{"formula": "Cs2BrI", "sg": "P4/mmm", "xc": "MACE-MPA-0 (machine-learned potential)", "volume [Å³/atom]": 46}